| Compound | Space group | Method | Result |
|---|---|---|---|
| Al₂Ca₃Se₆ | R3, #146 | optB86b-vdW | calculated band gap 1.7 eV |
| InCu₃C | Pm3̄m, #221 | SevenNet-l3i5 (machine-learned potential) | average volume per atom 13 Å3/atom |